{"compound": "α-SnO", "space_group": "P4/nmm", "system": "interstitial Cu, in the growth that favours it most, with chemical potentials relative to the elements of -0.03 eV for Cu", "method": "r2SCAN+rVV10 with HSE06 band edges", "remark": "an unsure finite-size correction; a lower state may be missing; not checked against measurements", "ΔE_f(q = +1) with the Fermi energy at the VBM [eV]": 1.63, "formation energy with the Fermi level at midgap [eV]": 1.77}
{"compound": "4H-SiC", "system": "Ti interstitial (Tiᵢ), under the most favourable growth conditions for the dopant, Δμ_Ti = -1.51 eV relative to the elemental phase", "method": "r2SCAN with HSE06 band edges", "remark": "a lower state may be missing; an unsure finite-size correction; not checked against measurements", "ΔE_f(q = +4) with the Fermi energy at the VBM [eV]": 2.79, "ΔE_f(q = +3) with the Fermi energy at the VBM [eV]": 3.25}
{"compound": "GaInZnO₄", "space_group": "R3m", "system": "Re dopant on an In site (Re(In)), optimal growth conditions for doping, Re at 0 eV and In at -0.93 eV on a chemical-potential scale where the pure elements are 0", "method": "r2SCAN with HSE06 band edges", "remark": "an unsure finite-size correction; not checked against measurements", "ΔE_f(q = +4) with the Fermi energy at the VBM [eV]": -4.78}
{"compound": "α-TeO₂", "space_group": "P4₁2₁2", "system": "Sb dopant on a Te site (Sb(Te)), optimal growth conditions for doping, Sb at -1.32 eV and Te at 0 eV on a chemical-potential scale where the pure elements are 0", "method": "r2SCAN with HSE06 band edges", "remark": "not checked against measurements", "ΔE_f(q = +1) with the Fermi energy at the VBM [eV]": 0.25, "ΔE_f(q = -1) with the Fermi energy at the VBM [eV]": 2.70, "formation energy with the Fermi level at midgap [eV]": 0.62}
{"compound": "wurtzite GaN", "space_group": "P63mc", "system": "Re on Ga's site, in the growth that favours it most, with chemical potentials relative to the elements of 0 eV for Re and -0.27 eV for Ga", "method": "r2SCAN with HSE06 band edges", "remark": "an unsure finite-size correction; not checked against measurements", "ΔE_f(q = +4) with the Fermi energy at the VBM [eV]": -0.88, "ΔE_f(q = +3) with the Fermi energy at the VBM [eV]": -0.66}
{"compound": "monoclinic ZrO₂", "space_group": "P2₁/c", "system": "vanadium dopant on a Zr site, optimal growth conditions for doping, V at -4.04 eV and Zr at -7.38 eV on a chemical-potential scale where the pure elements are 0", "method": "r2SCAN with HSE06 band edges", "remark": "not checked against measurements", "ΔE_f(q = +1) with the Fermi energy at the VBM [eV]": -1.20, "ΔE_f(q = 0) with the Fermi energy at the VBM [eV]": 0.94, "ΔE_f(q = -1) with the Fermi energy at the VBM [eV]": 3.69, "ΔE_f(q = -2) with the Fermi energy at the VBM [eV]": 8.20, "formation energy with the Fermi level at midgap [eV]": 0.94}
{"compound": "cadmoselite (CdSe)", "system": "H dopant on a Se site (H(Se)), optimal growth conditions for doping, H at -0.71 eV and Se at -1.45 eV on a chemical-potential scale where the pure elements are 0", "method": "r2SCAN+rVV10 with HSE06 band edges", "remark": "not checked against measurements", "ΔE_f(q = +1) with the Fermi energy at the VBM [eV]": 0.87, "ΔE_f(q = -1) with the Fermi energy at the VBM [eV]": 4.09, "formation energy with the Fermi level at midgap [eV]": 1.66}
{"compound": "alpha-AlF3", "space_group": "R-3c", "system": "Cl on F's site, in the growth that favours it most, with chemical potentials relative to the elements of -2.37 eV for Cl and -5.17 eV for F", "method": "r2SCAN with HSE06 band edges", "remark": "not checked against measurements", "ΔE_f(q = +1) with the Fermi energy at the VBM [eV]": -1.17, "ΔE_f(q = 0) with the Fermi energy at the VBM [eV]": 1.27, "formation energy with the Fermi level at midgap [eV]": 1.27}
{"compound": "ordered Hf₀.₅Zr₀.₅O₂", "space_group": "Cmmm", "system": "Zn dopant on a Hf site (Zn(Hf)), optimal growth conditions for doping, Zn at -2.18 eV and Hf at -9.21 eV on a chemical-potential scale where the pure elements are 0", "method": "r2SCAN with HSE06 band edges + a polaron self-interaction correction", "remark": "the host itself is unstable; the chemical potentials are unsure; not checked against measurements", "ΔE_f(q = -1) with the Fermi energy at the VBM [eV]": 4.62}
{"compound": "ZB InAs", "system": "Sr dopant on an In site (Sr(In)), optimal growth conditions for doping, Sr at -2.61 eV and In at -0.61 eV on a chemical-potential scale where the pure elements are 0", "method": "r2SCAN+rVV10 with HSE06 band edges", "remark": "not checked against measurements", "ΔE_f(q = 0) with the Fermi energy at the VBM [eV]": 2.34, "ΔE_f(q = -1) with the Fermi energy at the VBM [eV]": 2.63, "formation energy with the Fermi level at midgap [eV]": 2.34}
{"compound": "CuAu-I Ga₀.₅Al₀.₅As", "system": "H interstitial (Hᵢ), ordered alloy, under the most favorable growth conditions for the defect, Δμ_H = -0.71 eV relative to the elemental phase", "method": "r2SCAN with HSE06 band edges", "remark": "a lower state may be missing; not checked against measurements", "ΔE_f(q = +1) with the Fermi energy at the VBM [eV]": 1.23, "ΔE_f(q = -1) with the Fermi energy at the VBM [eV]": 2.98, "formation energy with the Fermi level at midgap [eV]": 2.06}
{"compound": "beta-Si₃N₄", "space_group": "P6₃/m", "system": "Ag dopant on a Si site (Ag(Si)), optimal growth conditions for doping, Ag at 0 eV and Si at -1.6 eV on a chemical-potential scale where the pure elements are 0", "method": "r2SCAN with HSE06 band edges", "remark": "not converged with the cell's size; not checked against measurements", "ΔE_f(q = +1) with the Fermi energy at the VBM [eV]": 8.49, "ΔE_f(q = 0) with the Fermi energy at the VBM [eV]": 8.91, "ΔE_f(q = -1) with the Fermi energy at the VBM [eV]": 10.22, "ΔE_f(q = -2) with the Fermi energy at the VBM [eV]": 12.46, "formation energy with the Fermi level at midgap [eV]": 6.70}
{"compound": "zinc blende GaAs", "space_group": "F4̄3m", "system": "Te dopant on an As site (Te(As)), optimal growth conditions for doping, Te at -0.89 eV and As at -0.9 eV on a chemical-potential scale where the pure elements are 0", "method": "r2SCAN with HSE06 band edges", "remark": "not checked against measurements", "ΔE_f(q = +1) with the Fermi energy at the VBM [eV]": -0.21, "formation energy with the Fermi level at midgap [eV]": 0.46}
{"compound": "B₄C", "space_group": "Cm", "system": "Al interstitial (Alᵢ), under the most favourable growth conditions for the dopant, Δμ_Al = -0.17 eV relative to the elemental phase", "method": "r2SCAN with HSE06 band edges", "remark": "a lower state may be missing; an unsure finite-size correction; not checked against measurements", "ΔE_f(q = +3) with the Fermi energy at the VBM [eV]": 0.62}
{"compound": "sphalerite ZnSe", "system": "P interstitial (Pᵢ), under the most favourable growth conditions for the dopant, Δμ_P = 0 eV relative to the elemental phase", "method": "r2SCAN with HSE06 band edges", "remark": "a lower state may be missing; not checked against measurements", "ΔE_f(q = +2) with the Fermi energy at the VBM [eV]": 2.09, "ΔE_f(q = +1) with the Fermi energy at the VBM [eV]": 2.35, "ΔE_f(q = -1) with the Fermi energy at the VBM [eV]": 5.05}
{"compound": "anatase (TiO₂)", "system": "Pt dopant on a Ti site (Pt(Ti)), using elemental reference phases for the atomic chemical potentials", "method": "hybrid DFT (HSE06)", "remark": "not converged with the cell's size; a hybrid suits this metal reservoir poorly; not checked against measurements", "ΔE_f(q = +4) with the Fermi energy at the VBM [eV]": 5.72}
{"compound": "cubic Y₂O₃", "system": "Au dopant on an Y site (Au(Y)), at the 24d position, 6 × O at ⟨d⟩ = 2.28 Å, dopant-favourable limit of the growth conditions (Δμ_Au = 0 eV, Δμ_Y = -8.04 eV, zero = pure element)", "method": "r2SCAN with HSE06 band edges + a polaron self-interaction correction", "remark": "not checked against measurements", "ΔE_f(q = +1) with the Fermi energy at the VBM [eV]": 0.91}
{"compound": "AlSb", "space_group": "F4̄3m", "system": "Ti dopant on an Al site (Ti(Al)), optimal growth conditions for doping, Ti at -0.98 eV and Al at -0.28 eV on a chemical-potential scale where the pure elements are 0", "method": "r2SCAN+rVV10 with HSE06 band edges", "remark": "not checked against measurements", "ΔE_f(q = +1) with the Fermi energy at the VBM [eV]": 1.18, "ΔE_f(q = 0) with the Fermi energy at the VBM [eV]": 1.69, "ΔE_f(q = -1) with the Fermi energy at the VBM [eV]": 2.79, "formation energy with the Fermi level at midgap [eV]": 1.69}
{"compound": "rhombohedral NbLiO₃", "space_group": "R3c", "system": "Na dopant on a Nb site (Na(Nb)), optimal growth conditions for doping, Na at -2.69 eV and Nb at -7.72 eV on a chemical-potential scale where the pure elements are 0", "method": "r2SCAN with HSE06 band edges", "remark": "not converged with the cell's size; a lower state may be missing; not checked against measurements", "ΔE_f(q = +4) with the Fermi energy at the VBM [eV]": 1.17}
{"compound": "cubic TiSrO₃", "space_group": "Pm3̄m", "system": "Sb dopant on a Ti site (Sb(Ti)), optimal growth conditions for doping, Sb at -0.52 eV and Ti at -6.19 eV on a chemical-potential scale where the pure elements are 0", "method": "r2SCAN with HSE06 band edges", "remark": "not checked against measurements", "ΔE_f(q = +1) with the Fermi energy at the VBM [eV]": -2.48, "formation energy with the Fermi level at midgap [eV]": -0.82}
{"compound": "β-Ga2O3", "space_group": "C2/m", "system": "Zr on Ga's site, on the 4i site with 6 O neighbours at a mean 2.00 Å, in the growth that favours it most, with chemical potentials relative to the elements of -4.51 eV for Zr and -0.17 eV for Ga", "method": "r2SCAN with HSE06 band edges", "remark": "not checked against measurements", "ΔE_f(q = +1) with the Fermi energy at the VBM [eV]": -2.56, "formation energy with the Fermi level at midgap [eV]": -0.46}
{"compound": "trigonal Te", "space_group": "P3121", "system": "S on Te's site, in the growth that favours it most, with chemical potentials relative to the elements of 0 eV for S and 0 eV for Te", "method": "r2SCAN+rVV10 with HSE06 band edges", "remark": "an unsure finite-size correction; the defect may not keep this charge in a larger cell; not checked against measurements", "ΔE_f(q = -1) with the Fermi energy at the VBM [eV]": 1.18}
{"compound": "monoclinic HfO2", "space_group": "P21/c", "system": "Rh on Hf's site, in the growth that favours it most, with chemical potentials relative to the elements of -0.32 eV for Rh and -8.85 eV for Hf", "method": "r2SCAN with HSE06 band edges", "remark": "a lower state may be missing; not checked against measurements", "ΔE_f(q = +3) with the Fermi energy at the VBM [eV]": -0.01}
{"compound": "1T-HfS₂", "system": "W dopant on a Hf site (W(Hf)), optimal growth conditions for doping, W at 0 eV and Hf at -2.67 eV on a chemical-potential scale where the pure elements are 0", "method": "r2SCAN+rVV10 with HSE06 band edges", "remark": "not checked against measurements", "ΔE_f(q = +2) with the Fermi energy at the VBM [eV]": 0.50, "ΔE_f(q = +1) with the Fermi energy at the VBM [eV]": 1.05, "ΔE_f(q = 0) with the Fermi energy at the VBM [eV]": 1.85, "ΔE_f(q = -1) with the Fermi energy at the VBM [eV]": 2.96, "ΔE_f(q = -2) with the Fermi energy at the VBM [eV]": 5.24, "formation energy with the Fermi level at midgap [eV]": 1.85}